[PBEsol+U] LiMgFe4O8 (F-43m) (remark: not the ground state): net spin moment = 1.36 μB/atom
[PBE+D3(BJ)] monoclinic Pt2Sn2S7Se (No. 8), 2D form, layer count 1: effective mass of electrons = 0.59 m₀
[PBEsol] monoclinic Hg4Ca3SrBa2 (No. 6): cell volume per atom = 34.2 Å³/atom
[AM05] (11-20)-oriented trigonal ordered In0.5Ga0.5P surface (No. 156), thickness t = 4.0 Å: CBM depth below vacuum = 3.52 eV
[PBE] fergusonite NbYO4 (No. 15), nitrogen-for-oxygen substitution (N_O) (4-fold site), x_N = 6.25% (remark: doubtful): max. atomic spin moment ms = 0.454 Bohr magnetons
[PBE] rhombohedral Ti2NiMnO6 (No. 146), neutral antisite nickel on the manganese sublattice (Ni_Mn), 40-atom supercell: mean radial shift ⟨Δr⟩ of the defect's first neighbours (negative if inward) = -0.030 Å, displacement d_max of the most displaced host atom = 0.037 Å
[LDA] rhombohedral TiMnSe3 (No. 160), 2D form, layer count 1 (remark: not the ground state): DOS within ~0.2 eV of EF = 0.642 states/eV per atom, degree of spin polarisation around EF = 48.57 %, max. atomic spin moment ms = 4.266 Bohr magnetons
[PBE] (11-20)-oriented R8 Ge surface, H-passivated thin film, t = 17.3 Å (remark: doubtful: so small a gap may close between the k-points): calculated bandgap = 0.02 eV
[r2SCAN+rVV10] tetragonal Sn2Tl3CsCl12 (No. 115): enthalpy of mixing ΔH_mix from the Fm-3m end members Tl2SnCl6 and Cs2SnCl6 = 3.233 meV/atom
[HSE06] trigonal SnTiS3Se (No. 156), bromine-for-selenium substitution (Br_Se), on 1 of 4 sublattice sites (remark: doubtful): calculated largest eigenvalue gap in the neighborhood of the Fermi level = 0.714 eV, total spin moment ms of the cell = 0.500 Bohr magnetons, max. atomic spin moment ms = 0.163 Bohr magnetons
[PBEsol] TiRuO4 (I41md), (110) surface, 4.6 Å film: IP = 6.17 eV
[PBEsol] (110)-oriented cubic PtMnAs surface (No. 216), thickness t = 4.2 Å: DOS within ~0.2 eV of EF = 0.699 states/eV per atom, degree of spin polarisation around EF = 31.76 %, max. atomic spin moment ms = 3.841 Bohr magnetons
[PBE] (110)-oriented zinc-blende AlAs surface, thickness t = 10.1 Å: average nearest-neighbor distance = 2.463 Å, extent of the slab's atomic coordinates along the surface normal = 8.549 Å, minimum atomic pair distance r_min = 2.442 Å
[LDA] (10-10)-oriented wurtzite ZnO surface (No. 186), thickness t = 5.6 Å: calculated Eg (direct) = 1.333 eV; vs observed: bulk ZnO (P63mc): band gap = 3.4 eV (298 K)
[PET-MAD-S 1.6 (machine-learned potential)] tetragonal Ga3Na2 (No. 139): formation energy per atom = -0.17 eV atom⁻¹
[LDA] (11-20)-oriented trigonal ZnCd2Te3 surface (No. 156), thickness t = 9.2 Å: calculated Eg (direct) = 1.377 eV